{"formula": "orthorhombic V-Pt-Ni compound VPtNi(100) slab", "sg": "Imm2", "case": "5.3 Å film", "xc": "DFT-PBEsol", "E_vac − E_F [eV]": 4.7}
{"formula": "orthorhombic cadmium aluminum chromium sulfide (CdAlCrS4)", "sg": "Imma", "xc": "PET-OMat-S (machine-learned potential)", "V/N [Å3/atom]": 20}
{"formula": "rhombohedral silver copper bromide (AgCuBr2)", "sg": "R3m", "case": "(11-20)-oriented surface, 8.4 Å film", "xc": "PET-MAD-S 1.6 (machine-learned potential)", "specific surface energy [J m⁻²]": 0.1}
{"formula": "monoclinic gallium aluminum oxide (GaAlO3)", "sg": "Cc", "case": "(010)-oriented surface, 8.4 Å film", "xc": "HSE06@PBE", "conduction band minimum below the vacuum level [eV]": 3.5}
{"formula": "monoclinic Nb6As5P", "sg": "C2", "case": "Ge on the As site (site 1 of 3), 1 in 15", "xc": "DFT-PBEsol", "a [Å]": 4.846, "b lattice parameter [Å]": 11.51, "c [Å]": 7.634, "average bond length at the dopant site (6 nearest neighbors) [Å]": 2.625, "lattice volume change on a per-atom basis [%]": 0.021}
{"formula": "cubic K-Pb compound KPb2", "sg": "Fd-3m", "xc": "WC", "remark": "doubtful: it includes the strain energy of another functional's geometry", "enthalpy of formation [eV atom⁻¹]": -0.2}
{"formula": "orthorhombic In5Sb4Bi", "sg": "Imm2", "xc": "DFT-PBEsol", "V/N [Å3/atom]": 35}
{"formula": "hexagonal niobium zirconium nitride (NbZrN2)", "sg": "P-6m2", "case": "O on the N site, 1 in 18", "xc": "DFT-PBEsol", "electronic DOS in a window of about ±0.4 eV centered on the Fermi energy [states/eV per atom]": 0.373}
{"formula": "monoclinic Ga2In4P3As3", "sg": "Cm", "xc": "DFT-PBEsol", "remark": "doubtful: the gap is so narrow that the bands may be inverted", "conduction-band effective mass [m_0]": 0.02}
{"formula": "monoclinic tantalum platinum selenide (TaPtSe4)", "sg": "C2/c", "xc": "SevenNet-0 (machine-learned potential)", "remark": "doubtful: it includes the strain energy of another functional's geometry", "enthalpy of formation [eV atom⁻¹]": -0.6}
{"formula": "Sb2O2BrI", "sg": "P4mm", "case": "sheet, 2 layers", "xc": "PBE+D3(BJ)", "⟨d_NN⟩ [Å]": 2.583, "vertical height h between the lowest and highest atoms [Å]": 14.50, "mean interlayer d-spacing [Å]": 8.669}
{"formula": "zinc-blende SiGe", "sg": "F-43m", "case": "(110) surface, 11.9 Å film, hydrogen-capped", "xc": "PBE0@PBE", "calculated E_g [eV]": 2.3, "measured": "Si0.5Ge0.5 (alloy, amorphous): optical gap = 1.43 eV (film, hydrogenated a-Si,Ge:H, about 50 at.% Ge, magnetron sputtered, Tauc plot)"}
{"formula": "rhombohedral magnesium zinc oxide (MgZnO2)", "sg": "R3m", "case": "neutral antisite Mg on the Zn sublattice, 28-atom cell, from the pure elements", "xc": "DFT-PBEsol", "defect formation energy [eV]": -2.3}
{"formula": "tetragonal Fe2B(101) slab", "case": "4.8 Å film", "xc": "DFT-PBEsol", "electronic DOS in a window of about ±0.2 eV centered on the Fermi energy [states/eV per atom]": 0.821, "spin polarization ratio near the Fermi energy [%]": -43.65, "max. atomic spin moment m_s [μB]": 2.306}
{"formula": "monoclinic zirconium tin sulfide (ZrSn2S6)", "sg": "C2/m", "case": "2D form, 2 layers", "xc": "HSE06@PBE", "calculated E_g [eV]": 1.8}
{"formula": "tetragonal strontium iron arsenide (SrFe2As2)", "sg": "I4/mmm", "case": "(101)-oriented surface, 11.1 Å film", "xc": "DFT-PBEsol", "remark": "doubtful", "E_vac − E_F [eV]": 4.4}
{"formula": "orthorhombic tantalum niobium carbide (Ta2NbC3)", "sg": "Immm", "xc": "DFT-PBE", "a [Å]": 3.168, "b lattice parameter [Å]": 4.481, "c [Å]": 9.505}
{"formula": "monoclinic magnesium zinc bromide (MgZnBr4)", "sg": "C2/m", "case": "2D form, 2 layers", "xc": "DFT (LDA)", "conduction band minimum below the vacuum level [eV]": 4.0}
{"formula": "wurtzite GaAs(11-20) slab", "sg": "P63mc", "case": "8.0 Å film", "xc": "HSE06@PBE", "ionization potential [eV]": 5.5, "measured": "GaAs (F-43m): ionisation energy = 5.56 eV"}
{"formula": "scheelite WSrO4(001) slab", "case": "5.9 Å film", "xc": "DFT (LDA)", "conduction band minimum below the vacuum level [eV]": 2.7}
{"formula": "zinc-blende CdS(110) slab", "sg": "F-43m", "case": "10.5 Å film", "xc": "rSCAN", "calculated minimum vertical band gap [eV]": 1.911, "measured": "bulk CdS (sphalerite, F-43m): band gap = 2.42 eV (298 K)"}
{"formula": "cubic Ag-Rh compound AgRh3", "sg": "Pm-3m", "xc": "DFT-PBEsol", "ρ_calc [g/cm3]": 12.06, "⟨d_NN⟩ [Å]": 2.727, "a [Å]": 3.857, "average nearest-neighbor distance around Rh (CN = 12) [Å]": 2.727, "average nearest-neighbor distance around Ag (CN = 12) [Å]": 2.727}
{"formula": "ilmenite TiFeO3", "sg": "R-3", "case": "(10-11) surface, 8.3 Å film", "xc": "DFT-PBEsol", "electronic DOS in a window of about ±0.2 eV centered on the Fermi energy [states/eV per atom]": 0.308, "spin polarization ratio near the Fermi energy [%]": -100, "max. atomic spin moment m_s [μB]": 3.218}
{"formula": "monoclinic tantalum niobium phosphide (TaNb3P4)", "sg": "C2", "case": "neutral antisite P on the Ta sublattice, 32-atom cell, from the pure elements", "xc": "vdW-DF-C09", "remark": "doubtful: it includes the strain energy of another functional's geometry", "defect formation energy [eV]": 4.2}